First-principles data

[ωB97M(2)//PBE0-D3(BJ)] gas-phase reaction AsH2(tBu) + HF → AsH(tBu)F + H2: reaction enthalpy at 298 K = -0.4 kJ/mol
[ωB97M-V//PBE0-D3(BJ)] gas-phase reaction TiCp2Me2 + NH3 → TiCp2Me(NH2) + CH4 (remark: not checked against measurements): reaction enthalpy at 298 K = -92.5 kJ/mol, Gibbs energy of reaction at 298 K and 1 bar = -87 kJ/mol, Gibbs energy of reaction at 500 K and 1 bar = -83 kJ/mol, Gibbs energy of reaction at 700 K and 1 bar = -79 kJ/mol
[PBE0-D3(BJ)//ωB97X-D3(BJ)] the gas-phase ligand exchange HfI4 + SiH3N(CH3)2 → Hf(N(CH3)2)I3 + SiH3I (remark: not checked against measurements): reaction enthalpy at 298 K = 11.2 kJ/mol
[CCSD(T)//PBE0-D3(BJ)] gas-phase reaction RuCpEt(CO)2 → RuCpH(CO)2 + C2H4 (remark: not checked against measurements): reaction enthalpy at 298 K = 61.9 kJ/mol
[ωB97M-V//PBE0-D3(BJ)] gas-phase reaction InCl3 + NH3 → InCl2(NH2) + HCl (remark: not checked against measurements): reaction enthalpy at 298 K = 87.3 kJ/mol, Gibbs energy of reaction at 298 K and 1 bar = 84 kJ/mol, Gibbs energy of reaction at 500 K and 1 bar = 81 kJ/mol, Gibbs energy of reaction at 700 K and 1 bar = 76 kJ/mol
[PW6B95-D3(BJ)//ωB97X-D3(BJ)] gas-phase ligand exchange Ru(C2H5)Cp(CO)2 + AlCl3 → RuCpCl(CO)2 + Al(C2H5)Cl2 (remark: not checked against measurements): reaction enthalpy at 298 K = 48.3 kJ/mol
[r2SCAN-D4//ωB97X-D3(BJ)] gas-phase ligand-exchange reaction VOCl₃ + Zn(C₂H₅)₂ → VO(C₂H₅)Cl₂ + Zn(C₂H₅)Cl (remark: not checked against measurements): reaction enthalpy at 298 K = -49.0 kJ/mol
[PBE0-D3(BJ)] the gas-phase reaction TiF4 + SiH4 → TiHF3 + SiH3F (remark: not checked against measurements): reaction enthalpy at 298 K = 82.8 kJ/mol, reaction entropy at 298 K and 1 bar = 27 J/(mol K)
[ωB97M-V//ωB97X-D3(BJ)] gas-phase reaction SiHCl₃ + CH₃OH → SiCl₃OCH₃ + H₂: reaction enthalpy at 298 K = -106.6 kJ/mol, Gibbs energy of reaction at 100 °C and 1 bar = -91.9 kJ/mol, Gibbs energy of reaction at 200 °C and 1 bar = -87.9 kJ/mol, Gibbs energy of reaction at 300 °C and 1 bar = -84.2 kJ/mol, Gibbs energy of reaction at 400 °C and 1 bar = -80.7 kJ/mol
[r2SCAN-D4//PBE0-D3(BJ)] gas-phase reaction Al(CH3CH(CH2)CH3)2(acac) → Al(CH3C(O)CHC(CH2)O)(CH3CH(CH2)CH3) + CH3CH(CH3)CH3, acac: acetylacetonate (remark: not checked against measurements): reaction enthalpy at 298 K = 100.0 kJ/mol
[PBE0-D3(BJ)//ωB97X-D3(BJ)] gas-phase ligand-exchange reaction SiCl(CH₃)₃ + Zn(C₂H₅)₂ → SiCl(CH₂CH₃)(CH₃)₂ + Zn(C₂H₅)(CH₃) (remark: not checked against measurements): reaction enthalpy at 298 K = -10.2 kJ/mol
[CCSD(T)//PBE0-D3(BJ)] the gas-phase reaction Ga(vinyl)Cl2 → GaHCl2 + C2H2 (remark: not checked against measurements): reaction enthalpy at 298 K = 174.3 kJ/mol
[RPBE//PBE0-D3(BJ)] gas-phase reaction cyclo[C(CH2CH3)(SiCl3)CHCHCHCH] → cyclo[C(CHCH3)CHCHCHCH] + SiHCl3 (remark: not checked against measurements): reaction enthalpy at 298 K = 51.0 kJ/mol
[ωB97M-V//PBE0-D3(BJ)] gas-phase reaction Cu(thd)2 + H2 → CuH(thd) + Hthd, thd: 2,2,6,6-tetramethyl-3,5-heptanedionato (remark: not checked against measurements): reaction enthalpy at 298 K = 140.2 kJ/mol, Gibbs energy of reaction at 298 K and 1 bar = 113 kJ/mol, Gibbs energy of reaction at 500 K and 1 bar = 92 kJ/mol, Gibbs energy of reaction at 700 K and 1 bar = 72 kJ/mol
[r2SCAN-D4//ωB97X-D3(BJ)] gas-phase reaction CH3CH2OH + cyclo[NHSiH2NHSiH2] → CH3CH2OSiH2NHSiH2NH2, second reactant: a molecular model of a silazane ring of two Si; surface modeled: silicon nitride (remark: not checked against measurements; a structure keeps a stray imaginary mode): reaction enthalpy at 298 K = -142.1 kJ/mol
[r2SCAN-D4//PBE0-D3(BJ)] gas-phase reaction Ta(OtBu)5 → Ta(OH)(OtBu)4 + Me2C=CH2 (remark: not checked against measurements): reaction enthalpy at 298 K = 60.8 kJ/mol